thermal ALD of IrSi on Si-terminated IrSi(011) (axes b < a < c) from Ir(acac)(CO)2, then SiH2Cl2 (doses: 10 Pa for 2 s then 100 Pa for 10 s, with 5 s purges, acac: acetylacetonate) was studied in a mean-field microkinetic model on RPBE//rev-vdW-DF2 (worse than guessing on published processes) (remark: this model missed its lab check; growth from the precursor alone may be false; the precursor already loosens a ligand as it lands; the model has no sink for the precursor's carbon, so any that stays limits growth; some by-products' volatility is assumed; saturation is unsure, as dense layers rebuild the surface; self-limited growth, off the film's composition, with solid SiO2 favoured), where its net Ir growth per cycle (400 °C) equals 0.85 atoms/nm² and its net Si growth per cycle (400 °C) equals 0.070 atoms/nm².

monoclinic (P21/c) HfO2 with Mg on 3.12% of the cation sites and compensating vacancies on 1.56% of the O sites (clamped to the polar phase's (111) plane at -1% biaxial strain, in its own lowest orientation, one quasi-random Hf31MgO63 cell) was studied in r2SCAN meta-GGA (remark: not checked against measurements; the monoclinic phase is strongly distorted), where its energy relative to the polar Pca21 film equals 11.1 meV per formula unit.

Within r²SCAN + harmonic transition-state theory, a regular In-O bond near the boundary between an amorphous SiO2 layer and its amorphous InGaZnO4 underlayer (model 2) (0.4 Å into the amorphous SiO2 from interface 1, total charge 0, reaction: In-O + H2O → In-OH + H-O) (remark: one path at one site in one model; the bonds that change differ from those named; an end point may not be fully relaxed; the path dips below its end; only H's modes are counted, with one too many at the saddle; no tunnelling; not checked against measurements) is found to have a kinetic isotope effect on the reverse rate, hydrogen over deuterium (at 125 °C) of 1.2 and a kinetic isotope effect on the reverse rate, hydrogen over deuterium (at 400 °C) of 1.1.

Within r²SCAN+rVV10, single Li atom on free-standing monolayer 1H-WS2 with one S of the top layer substituted by O (adsorbed from above, 81-atom sheet supercell) (remark: the spin state depends on the k-mesh) is found to have a highest filled level relative to the vacuum (on the atom's side) of -3.72 eV and a lowest empty level relative to the vacuum (on the atom's side) of -3.64 eV.

Within HSE06-D3(BJ)//r²SCAN+rVV10, acetylacetone (enol) adsorbed on methyl-functionalized amorphous SiO2 (model of SiOCH) with 2.8 Si-CH3/nm² and 1.4 OH/nm² (surface cell area 1.45 nm²) (remark: not checked against measurements; one patch of a glass that a learned potential made; the slab may have a lower form) is found to have a molecular adsorption energy (negative if bound) of -0.89 eV.

the dissociative attachment process e + SOBr → O + SBr⁻ in the gas phase was studied in B2GP-PLYP-D3(BJ)//ωB97X-D3(BJ) (remark: not checked against measurements), where its thermochemical threshold energy at 0 K equals 2.13 eV.

the gas-phase dissociation ZrF(NMe2) → ZrF + NMe2 was studied in ωB97M-V//ωB97X-D3(BJ) (remark: not checked against measurements; a ground state's spin is unsure), where its bond dissociation energy at 0 K equals 3.67 eV.

Within scalar-relativistic ωB97M-V, an isolated pair of neutral Ag and In atoms (lowest electronic state found, spin-unrestricted) (remark: unlike r2SCAN's) is found to have a net number of unpaired spins (0.6 Å apart) of 2.

Within RPBE-D3//r²SCAN+rVV10, RuCpEt(CO)2 adsorbed on β-Si3N4(0001) with 6.0 F and 6.0 NH per nm² (adsorbed without dissociation, 0.67/nm²) (remark: not checked against measurements) is found to have an adsorption energy (negative if bound) of -0.59 eV.

Cu dissolved interstitially in a-SiCN:H with 39% H (defect charge -1, EF at mid-gap, mean over cells (lowest-energy site in each)) was studied in r²SCAN+rVV10 on r²SCAN geometries (remark: not checked against measurements; the glass is a bond-switching model), where its solution energy (against bulk Cu) equals 1.75 eV and its solution energy (against a free Cu atom) equals -2.38 eV.

H2SO4-induced Ti–N bond rupture in the oxidized titanium nitride surface model Ti(OH)3-NHTi(OH)3 under aqueous conditions (3 extra explicit H2O, [preassociated etchant] = 1 M, via initial coordination of the entering group to the metal) was studied in ωB97M-V/C-PCM//B3LYP-D4 (remark: this method missed its lab check; includes the metal's uptake of water; the metal may hold too few waters; forms with a further bridge, which can be much lower, were left out), where its Gibbs energy of the reactant complex relative to the separated reactants (25 °C) equals -75.2 kJ/mol, its Gibbs energy of the first transition state relative to the separated reactants (Ti-O forms, 25 °C) equals -79.2 kJ/mol, its Gibbs energy of the first intermediate relative to the separated reactants (with the bond whole and a new group other than water on the metal, 25 °C) equals -129.0 kJ/mol, its Gibbs energy of the second transition state relative to the separated reactants (Ti-O forms, 25 °C) equals -88.3 kJ/mol, its Gibbs energy of the second intermediate relative to the separated reactants (with the bond whole and a new group other than water on the metal, 25 °C) equals -125.3 kJ/mol and its Gibbs energy of the product complex relative to the separated reactants (25 °C) equals -164.0 kJ/mol.

A recoiling Si atom in SiC (space group P63mc) (4H polytype, on one of the polytype's inequivalent sites, bonded to 4 C, 192-atom cell at 0 K, kicked along [-0.2 -0.8 1 0.35], 54° from pointing at a bonded neighbour, on a line that passes 0.7 Å from the Si atom 4.3 Å ahead, one trajectory after a recoil of 67.5 eV) was studied in r²SCAN molecular dynamics, where its kinetic energy of the struck atom (at 36.25 fs) equals 0.04 eV, its kinetic energy of the struck atom (at 55.51 fs) equals 0.19 eV, its kinetic energy of the struck atom (at 82.53 fs) equals 2.55 eV, its kinetic energy of the struck atom (at 123.26 fs) equals 0.00 eV, its kinetic energy of the struck atom (at 184.46 fs) equals 0.10 eV and its kinetic energy of the struck atom (at 276.29 fs) equals 0.13 eV.

The reaction O-H* + MoO2Cl2 → O-MoO2Cl* + HCl at a full inhibitor layer of butylamine (bound by BuNH2 + OH* → C4H10N* + H2O; 3.6 per nm²), less one molecule per cell, on amorphous Al2O3 with 7.2 OH per nm² (1.11 nm² cell, gas at 10 Pa) was studied in transition-state theory on rev-vdW-DF2//r²SCAN+rVV10 (remark: not checked against measurements; an unconfirmed saddle; one patch of a glass that a learned potential made; the separated products may be too high; the slab has a lower form; with estimated vibrations), where its log10 of the net rate per site in s⁻¹, ignoring competing reactions (250 °C) equals 3.0, its log10 of the net rate per site in s⁻¹, ignoring competing reactions (400 °C) equals 2.2 and its log10 of the net rate per site in s⁻¹, ignoring competing reactions (550 °C) equals 1.7.

Within transition-state theory on r²SCAN+rVV10, the reaction Hf(NMe2)4 → C8H23HfN4* + H* (by C-H scission; Hf(NMe2)4 = tetrakis(dimethylamido)hafnium) at a full inhibitor layer of benzaldehyde (bound by benzaldehyde → C7H5O* + ½ H2; 2.0 per nm²), less one molecule per cell, on bare W(110) (1.48 nm² cell, gas at 10 Pa) (remark: not checked against measurements; with estimated vibrations) is found to have a log10 of the net rate per site in s⁻¹, ignoring competing reactions (150 °C) of 4.0, a log10 of the net rate per site in s⁻¹, ignoring competing reactions (250 °C) of 4.1 and a log10 of the net rate per site in s⁻¹, ignoring competing reactions (350 °C) of 4.0.

Within rev-vdW-DF2, CH3* + SiH2* formation from SiH2CH3* on the (210) plane of HfSi with a terminating Si layer (unit cell edges b < c < a) (remark: the barrier may be far too high, as the path may not begin at the reactant's lowest pose) is found to have a C-Si distance in the transition state (breaking bond) of 2.79 Å, a magnitude of the transition state's imaginary frequency (rigid slab) of 158 cm-1, a net Bader charge on the adsorbate in the transition state of -0.95 e and a zero-point correction to the forward barrier of -0.08 eV.

Within RPBE on rescaled r²SCAN geometries, oxygen diffusing interstitially in orthorhombic titanium disilicide (space group Cmcm, #63) (remark: not checked against measurements; reaching this path from the most stable site may cost more) is found to have a migration barrier for diffusion within the (010) plane (without zero-point energy) of 0.64 eV and a migration barrier for diffusion within the (010) plane (with zero-point energy from r2SCAN) of 0.61 eV.

polar orthorhombic (Pca21) ZrO2 with Ti on 6.25% of the cation sites (clamped to the polar phase's (001) plane at -1% biaxial strain, in its own lowest orientation, one quasi-random Zr30Ti2O64 cell) was studied in DFT (PBEsol) (remark: not checked against measurements), where its energy relative to the polar Pca21 film equals 0.0 meV per formula unit.

Within RPBE//rev-vdW-DF2, the reaction Rh(CH3C(O)CHC(CH2)O)* → Rh* + CH3C(O)CHC(CH2)O* on Rh(211) (remark: the barrier may be far too high, as the path may not begin at the reactant's lowest pose) is found to have an activation barrier from the adsorbed reactant of 1.01 eV.

An unsupported 1.17-nm-thick nanosheet with (110) faces, made of cubic tantalum metal (space group Im-3m, #229) (5 atomic planes, ordered array of 6.5 Cl adatoms per nm² on the upper surface, at 300 K, current flow in the [1-1-1] direction, resolved by projecting onto atom-centered spheres) was studied in r2SCAN meta-GGA, where its share of the ballistic conductance (on the adsorbed Cl) equals 0.9 %, its share of the ballistic conductance (layer 1 from the top) equals 18.4 %, its share of the ballistic conductance (layer 2 from the top) equals 17.2 %, its share of the ballistic conductance (layer 3 from the top) equals 21.3 %, its share of the ballistic conductance (layer 4 from the top) equals 18.7 % and its share of the ballistic conductance (layer 5 from the top) equals 23.5 %.

dissociation of adsorbed SiBrN(CH3)2 into SiN(CH3)2* and Br* on Si-terminated Mo3Si(110) was studied in rev-vdW-DF2 (remark: not checked against measurements), where its reaction energy (each species adsorbed separately) equals 0.14 eV.

Within PBE0-D3(BJ)//ωB97X-D3(BJ), the gas-phase dissociative ionization e⁻ + AlMe3(OMe2) → AlMe2(OMe2)⁺ + CH3 + 2 e⁻ (remark: not checked against measurements) is found to have a thermochemical threshold energy at 0 K of 8.26 eV.

polar orthorhombic HfO2 (space group 29) with cation-site Dy at 12.5% and compensating O vacancies on 3.12% of the O sublattice (0 GPa, one Hf28Dy4O62 quasirandom supercell, spatially uniform +P to −P switching, tetragonal pathway) was studied in HSE06 on r²SCAN+rVV10 geometries (remark: 4f levels left out), where its calculated band gap (at the transition state) equals 5.6 eV.

interstitial N at the coincidence interface of Si-terminated CoSi2(111) with N-terminated WC-type TaN(0001) (1 solute per 0.86 nm², 7:12 surface unit cell match, twist angle 10.9°, TaN strain -2.2% and -2.2%) was studied in r2SCAN meta-GGA (remark: this method missed its lab check; an idealized interface, with no sites tried inside the TaN; a lower structure may exist; the clean interface may be only metastable; the conductor would break within itself first; the fracture surfaces are metastable), where its Rice-Wang change in the work of separation per solute atom (negative if embrittling) (solute on the CoSi2 fracture surface) equals 1.06 eV and its change in the work of separation per area (solute on the CoSi2 fracture surface) equals 0.20 J/m².

Within transition-state theory on PBE0-D3(BJ), the gas-phase reaction GeCl3(NEtMe) → GeCl3(NHMe) + C2H4 (remark: not checked against measurements) is found to have a log10 of the high-pressure rate constant in s⁻¹ (200 °C) of -18.5, a log10 of the high-pressure rate constant in s⁻¹ (300 °C) of -12.9 and a log10 of the high-pressure rate constant in s⁻¹ (400 °C) of -9.0.